DFT results

Within PBEsol at r²SCAN's lattice, the Ga_Si-S_O complex in quartz (silicon dioxide) [P3_221] (charge +1, C1 symmetry, atom: the defect's S, with 1 O, 1 Si and 1 Ga as neighbours) is found to have a highest local vibrational mode (LVM) frequency with only this atom allowed to move of 476 cm⁻¹.

Within r2SCAN, a vacancy of Si next to interstitial F in 4H-SiC [P63mc] (4H polytype, charge -2, Cs symmetry, atom: the defect's F, with 1 C as neighbours) is found to have a highest local vibrational mode (LVM) frequency with only this atom allowed to move of 656 cm⁻¹, an Einstein wavenumber along the intermediate principal axis (all other atoms fixed) of 245 cm⁻¹ and an Einstein wavenumber along the softest principal axis (all other atoms fixed) of 200 cm⁻¹.

Si on Al's site next to Y on Al's site in wurtzite AlN [P63mc] (charge +1, C1 symmetry, atom: the defect's Si, with 4 N as neighbours) was studied in PBEsol at r²SCAN's lattice, where its highest local vibrational mode (LVM) frequency with only this atom allowed to move equals 577 cm⁻¹.

Within r2SCAN, the Ti_Hf-H_i complex in polar orthorhombic hafnium dioxide [Pca2_1] (charge +2, C1 symmetry, atom: the defect's H, with 1 O, 1 Ti and 1 Hf as neighbours) is found to have a highest local vibrational mode (LVM) frequency with only this atom allowed to move of 3445 cm⁻¹, an Einstein wavenumber along the intermediate principal axis (all other atoms fixed) of 955 cm⁻¹ and an Einstein wavenumber along the softest principal axis (all other atoms fixed) of 757 cm⁻¹.

Within r2SCAN, Ga on In's site next to Si on In's site in bixbyite In2O3 [Ia-3] (charge +1, C1 symmetry, atom: the defect's Si, with 4 O as neighbours) is found to have a highest local vibrational mode (LVM) frequency with only this atom allowed to move of 581 cm⁻¹, an Einstein wavenumber along the intermediate principal axis (all other atoms fixed) of 561 cm⁻¹ and an Einstein wavenumber along the softest principal axis (all other atoms fixed) of 523 cm⁻¹.

The Hf_Al-Si_Al complex in alpha-aluminium oxide (charge 0, C3 symmetry, atom: the defect's Si, with 3 O as neighbours) was studied in HSE06 at r²SCAN's lattice, where its highest local vibrational mode (LVM) frequency with only this atom allowed to move equals 545 cm⁻¹.

Within r2SCAN, the Si_B-H_i complex in cubic BN (boron nitride) [F-43m] (charge 0, C3v symmetry, atom: the defect's Si, with 1 H and 4 N as neighbours) is found to have a highest local vibrational mode (LVM) frequency with only this atom allowed to move of 691 cm⁻¹, an Einstein wavenumber along the intermediate principal axis (all other atoms fixed) of 678 cm⁻¹ and an Einstein wavenumber along the softest principal axis (all other atoms fixed) of 677 cm⁻¹.

Bi on Ge's site next to interstitial F in diamond-cubic Ge [Fd-3m] (at the measured lattice, charge 0, C3v symmetry, atom: the defect's F, with 1 Ge as neighbours) was studied in r2SCAN (remark: the cell may be too small; may depend on the cell's size and k-points), where its highest local vibrational mode (LVM) frequency with only this atom allowed to move equals 344 cm⁻¹, its Einstein wavenumber along the intermediate principal axis (all other atoms fixed) equals 233 cm⁻¹ and its Einstein wavenumber along the softest principal axis (all other atoms fixed) equals 233 cm⁻¹.

P on Si's site next to Si on Hf's site in HfSiO4 [I41/amd] (charge +1, Cs symmetry, atom: the defect's P, with 4 O as neighbours) was studied in r2SCAN (remark: the structure may be metastable in r2SCAN), where its highest local vibrational mode (LVM) frequency with only this atom allowed to move equals 805 cm⁻¹, its Einstein wavenumber along the intermediate principal axis (all other atoms fixed) equals 776 cm⁻¹ and its Einstein wavenumber along the softest principal axis (all other atoms fixed) equals 658 cm⁻¹.